According to WC, the (001) surface of Mg4CuIn [C2/c] (9.9 Å film) has a vacuum work function of 3.19 eV.
According to PBEsol+U, a (010) film of Zr2O (about 8 Å thick, with Ti for the outermost Zr) has a vacuum work function of 3.47 eV.
At the DFT (PBEsol) level, CrGa2Sb2(010) [Ibam, #72] (11.7-Å-thick slab) shows a vacuum work function of 4.50 eV.
At the DFT (PBEsol) level, the (100) surface of Pb3SSeTe [C2/m] (6.5 Å film) shows a vacuum work function of 4.34 eV.
At the DFT-LDA level, HfNi2Te3(001) [C2/m, #12] (7.1-Å-thick slab) shows a vacuum work function of 4.79 eV.
At the DFT (PBEsol) level, CsUAuSe3(110) [Cmcm, #63] (12.0-Å-thick slab) shows a vacuum work function of 3.87 eV.
According to HISS, Fe4Pt4Ni(100) [I4/mmm, #139] (16.1-Å-thick slab) has a vacuum work function of 4.32 eV.
At the hybrid DFT (HSE06) level, LaAuAgGe2(100) [I-4m2, #119] (8.7-Å-thick slab) shows a vacuum work function of 3.70 eV.